Simulation summary

r²SCAN predicts that an In atom (neighbours O at 2.11, 2.16, 2.17 and 2.25 Å; nearest metal Zn at 2.90 Å; 4.98 Å from the defect) with the most spin in its sphere at an O vacancy holding one H (charge 0; as H on metal; the missing O was bonded to 1 In, 1 Ga and 1 Zn; nearest metals Zn at 1.7 Å, In at 2.0 Å, Ga at 2.4 Å, Ga at 3.4 Å and Ga at 3.6 Å) in a-InGaZnO4 (cooling rate 3 K/ps) (remark: a learned potential made the glass; this form is never the stable one in HSE06) has a net s spin on the atom (in its PAW sphere) of 0.075 electrons, a net p spin on the atom (in its PAW sphere) of 0.054 electrons and a net d spin on the atom (in its PAW sphere) of 0.014 electrons.